Calculated properties

formula; space group; system; method; remark; electronic DOS in a window of about ±0.4 eV centered on the Fermi energy [states/eV per atom]
Yb₂Au₃Sn₂; C2/m; point defect Va_Sn⁰ (13-fold site), supercell size: 42 atoms; SOGGA; -; 0.362
Cu₄In; C2/c; point defect Sn_In, sublattice concentration 1/6; HSE06 hybrid DFT; -; 0.232
BaIrP; P2₁3; point defect Va_Ba⁰, supercell size: 48 atoms; r2SCAN meta-GGA; -; 0.371
Ru2Al3; I4/mmm; Ga substituting for Ru, 1 in 18; DFT (PBEsol); -; 0.273
Ba₂Ga₃Al₄Ge; P-4m2; point defect Ga_Al⁰ (site 3 of 3), supercell size: 40 atoms; HSE03; -; 0.233
Ti₃IrRhIn₃; P-6; point defect Va_Ti⁰, supercell size: 24 atoms; DFT-LDA; -; 0.663
La₂Ru₃RhGe₄; P-4m2; point defect Va_Ge⁰ (next to 1 Ge and 4 Ru), supercell size: 30 atoms; BEEF-vdW; -; 0.599
Ti₂Mo; I4/mmm; -; HSE06 hybrid DFT; -; 1.033
TiTa₂Nb₃Ru₆; I4mm; point defect Ti_Nb⁰ (next to 1 Nb, 8 Ru, 1 Ta and 4 Ti), supercell size: 24 atoms; r2SCAN meta-GGA; doubtful: the average over energy may be far from the value at the Fermi level itself, and can even change the other way; 0.665
ZrPd₁₄Bi; P4/mmm; -; v2-sregTM; -; 1.001
Ir₇Si; Fm-3m; -; r2SCAN+rVV10; -; 0.734
YPd₂Al; P6₃/mmc; point defect Y_Pd⁰, supercell size: 32 atoms; HSE12s; -; 0.473
Ti₃S₂SeTe₃; R3; -; DFT-LDA; -; 0.539
MgNi₅P₂; Immm; -; HSE06 hybrid DFT; -; 0.366
K2NaCdF6; I4/m; -; rMS-RPBEl; -; 0.538
Ta4Re2MoIr; Pmmm; -; TPSS; -; 0.491